DFT results

Within r²SCAN+rVV10, α-In2Se3-type AlGaSe2Te monolayer, atomic planes Se/Al/Te/Ga/Se from bottom to top (geometry optimized from a polar guess, CN 4 metal at the bottom and CN 6 metal at the top) (remark: the polar form is unstable; another form is lower than the polar one) is found to have an a of 3.856 angstrom.
monolayer CuBiP2S6 with a CuInP2S6-type structure (upward-pointing dipole, relaxed from a polar starting structure) was studied in r2SCAN (remark: not checked against measurements; another form is lower than the polar one), where its a equals 6.287 angstrom, its thickness from atomic positions (z_max − z_min) equals 3.46 angstrom, its 2D sheet polarization normal to the plane (positive toward the top) equals 2.49 pC/m and its electrostatic potential offset of the upper vacuum from the lower vacuum equals 0.282 V.
Within LDA, a bilayer of PtSSe (S-Pt-Se from the bottom) on PtSe2 sliding from AbC AbC to AbC BcA stacking (sites lettered from the bottom, anions in capitals, strained to a common lattice) (remark: not checked against measurements) is found to have an a of 3.636 angstrom, a change in the vacuum-to-vacuum electric potential difference, top minus bottom of 102.9 mV, a switchable 2D polarization (half the absolute change in out-of-plane dipole moment per unit area) of 0.456 pC/m, an Eb for sliding from AbC AbC stacking of 131.74 meV per unit cell, an area-normalised sliding barrier from the AbC AbC stacking of 11.505 meV Å⁻² and a barrier to interlayer sliding from the AbC BcA stacking order of 3.82 meV per unit cell.
a 3-layer stack of α-In2Se3-type Ga2Se3 (fourfold side down) in AbBcA BcCaB CaAbC stacking (registry given bottom first, anions in caps) was studied in optB86b-vdW (remark: not checked against measurements), where its a (fixed at the monolayer value) equals 3.800 angstrom.
a bilayer of PtSSe (S-Pt-Se from the bottom) on GaS sliding from AbbA BaC to AbbA CbA stacking (atomic planes listed from the bottom, A/B/C for anions, layers strained to share one in-plane unit cell) was studied in optB86b-vdW (remark: not checked against measurements), where its a equals 3.608 angstrom, its change in the vacuum-to-vacuum electric potential difference, top minus bottom equals -117.8 mV and its switchable 2D polarization (half the absolute change in out-of-plane dipole moment per unit area) equals 0.522 pC/m.
Within LDA, parallel bilayer CdBr2, AbC AbC → AbC BcA sliding (registry given bottom first, anions in caps) (remark: not checked against measurements) is found to have an a (fixed at the monolayer value) of 3.891 angstrom, an Eb for sliding from AbC AbC stacking of 13.70 meV per unit cell, an area-normalised sliding barrier from the AbC AbC stacking of 1.045 meV Å⁻², a barrier to interlayer sliding from the AbC BcA stacking order of 11.80 meV per unit cell and a peak shear stress τ_max, sliding from the AbC AbC stacking of 234 MPa.
HfSSe(S-Hf-Se)/SnS2 on sliding AbC AbC → AbC BcA, HfSSe on top and its atoms listed from the bottom (atomic planes listed from the bottom, A/B/C for anions, layers strained to share one in-plane unit cell) was studied in rev-vdW-DF2 (remark: not checked against measurements), where its a equals 3.675 angstrom, its change in the vacuum-to-vacuum electric potential difference, top minus bottom equals 7.8 mV and its switchable 2D polarization (half the absolute change in out-of-plane dipole moment per unit area) equals 0.035 pC/m.
a bilayer of WSiGeN4 (N-Si-N-W-N-Ge-N from the bottom) on WSiGeN4 (N-Ge-N-W-N-Si-N from the bottom) sliding from AbBcBbA BcCaCcB to AbBcBbA CaAbAaC stacking (registry given bottom first, anions in caps) was studied in LDA (remark: not checked against measurements), where its a (fixed at the monolayer value) equals 2.932 angstrom, its change in the vacuum-to-vacuum electric potential difference, top minus bottom equals -344.5 mV, its switchable 2D polarization (half the absolute change in out-of-plane dipole moment per unit area) equals 1.525 pC/m, its activation energy for interlayer sliding equals 11.88 meV per unit cell, its lateral sliding barrier divided by the in-plane cell area equals 1.596 meV Å⁻² and its theoretical shear strength for interlayer slip equals 474 MPa.